{"compound": "wurtzite GaN", "system": "gallium-site lead, charge 0, spin 1/2, about C3v symmetry, nucleus: Ga with 4 N at 1.95 to 1.96 Å, 2.92 Å from the atom with the most spin", "method": "r²SCAN on HSE06 geometries", "quadrupole coupling eQVzz/h of ⁶⁹Ga [MHz]": 5.15, "net spin on the atom (in its Voronoi cell) [electrons]": 0.002}